DFT results

amorphous Ge29Sb17Se30Te24 was studied in r2SCAN (remark: a learned potential made the glass), where its static dielectric constant equals 29.202.
Within r2SCAN, amorphous Hf58Al42 oxynitride with 43% N (remark: a learned potential made the glass) is found to have a static dielectric constant of 18.228.
glassy Al0.25Zn0.09Te0.66O1.785 was studied in r2SCAN (remark: a learned potential made the glass), where its static dielectric constant equals 16.105.
Within r2SCAN, glassy Ge33S37Se30 (remark: a learned potential made the glass) is found to have a static dielectric constant of 7.190.
Within r2SCAN, amorphous Hf58Al37Y5 oxide (remark: a learned potential made the glass) is found to have a static dielectric constant of 14.985.
amorphous As20Ge16Te35Se29 was studied in r2SCAN (remark: a learned potential made the glass), where its static dielectric constant equals 17.927.
amorphous Si61B27Al12 oxynitride with 29% N was studied in r2SCAN (remark: a learned potential made the glass), where its static dielectric constant equals 4.904.
Within r2SCAN, amorphous Ta39Al37Zr24 oxide (remark: a learned potential made the glass) is found to have a static dielectric constant of 14.410.
Within r2SCAN, amorphous Nb51Ta37La12 oxide (remark: a learned potential made the glass) is found to have a static dielectric constant of 23.037.
Within r2SCAN, glassy Ti0.58Nb0.19Al0.14La0.09O1.98 (remark: a learned potential made the glass) is found to have a static dielectric constant of 25.313.
Within r2SCAN, glassy As18S39Se43 (remark: a learned potential made the glass) is found to have a static dielectric constant of 9.723.
glassy Ti0.73Ta0.14Zn0.13O1.94 was studied in r2SCAN (remark: a learned potential made the glass), where its static dielectric constant equals 27.132.
glassy Hf0.79Sr0.21O1.79 was studied in r2SCAN (remark: a learned potential made the glass), where its static dielectric constant equals 17.841.
glassy Al0.66Ca0.2Si0.14OxNy (N/(N+O) = 0.17) was studied in r2SCAN (remark: a learned potential made the glass), where its static dielectric constant equals 9.068.
Within r2SCAN, amorphous Zr71Si15Ti14 oxide (remark: a learned potential made the glass) is found to have a static dielectric constant of 20.009.
Within r2SCAN, glassy Si0.76Y0.24OxNy (N/(N+O) = 0.69) (remark: a learned potential made the glass) is found to have a static dielectric constant of 10.675.
Within r2SCAN, glassy Al0.67Y0.33OxNy (N/(N+O) = 0.28) (remark: a learned potential made the glass) is found to have a static dielectric constant of 13.627.
glassy As16P5Se79 was studied in r2SCAN (remark: a learned potential made the glass), where its static dielectric constant equals 9.885.
Within r2SCAN, glassy Hf0.62Ti0.38O2 (remark: a learned potential made the glass) is found to have a static dielectric constant of 21.155.
glassy Al0.82Hf0.18O1.59 was studied in r2SCAN (remark: a learned potential made the glass), where its static dielectric constant equals 10.359.
glassy Ta0.55Hf0.27Zr0.1Nb0.08O2.315 was studied in r2SCAN (remark: a learned potential made the glass), where its static dielectric constant equals 17.959.
Within r2SCAN, glassy Zr0.36Al0.34Hf0.3O1.83 (remark: a learned potential made the glass) is found to have a static dielectric constant of 18.248.
glassy Hf0.41Al0.24Zr0.24Si0.11O1.88 was studied in r2SCAN (remark: a learned potential made the glass), where its static dielectric constant equals 15.562.
glassy Zr0.52Ta0.38Al0.1O2.14 was studied in r2SCAN (remark: a learned potential made the glass), where its static dielectric constant equals 19.438.